At the r2SCAN level, interstitial Ru in monoclinic HfO2 [P21/c] (net spin 0 μB at charge 0 and 1 μB at charge -1, in a metastable form at charge -1) (remark: one charge is never the lowest (negative U)) shows an offset ΔQ of the potential energy curve minima for charge states 0 and -1 of 4.48 amu^½ Å and a largest atomic displacement between the 0 and -1 charge states of 0.37 Å. At the r2SCAN level, Te on O's site in α-quartz SiO2 [P3221] (net spin 1 μB at charge +1 and 0 μB at charge 0) shows an offset ΔQ of the potential energy curve minima for charge states +1 and 0 of 2.06 amu^½ Å and a largest atomic displacement between the +1 and 0 charge states of 0.16 Å.